DFT results

Ca2Sn2Se3S (I4/mmm) / HSE06 / ΔE_f: -1.3 eV atom⁻¹
AlSeI (C2/m), tellurium substitutional on iodine, 1 out of 12 / HSE06+D3(BJ) / calculated energy gap between occupied and unoccupied states: 1.456 eV / M_tot per cell: 1 μ_B / largest on-site spin moment: 0.556 μ_B